crystal & symmetry & functional & volume [Å^3/atom] \\
\hline
ordered Ta$_{0.25}$Nb$_{0.75}$W$_{0.5}$Mo$_{1.5}$ & Immm, orthorhombic & SevenNet-0 (machine-learned potential) & 16.7 \\